{"compound": "Ni(CH3NC(CH3)NCH2) adsorbed on Al/Ni-terminated NiAl(110)", "method": "rev-vdW-DF2", "shortest bond between an Ni atom of the adsorbate and an Ni atom of the surface [angstrom]": 2.26, "shortest Ni–Al bond length between adsorbate and surface [angstrom]": 2.32, "shortest C–Ni bond length between adsorbate and surface [angstrom]": 2.04, "shortest N–Al bond length between adsorbate and surface [angstrom]": 1.88, "longest intra-adsorbate C-N bond length [angstrom]": 1.48, "C-C bond length of the adsorbed species [angstrom]": 1.51}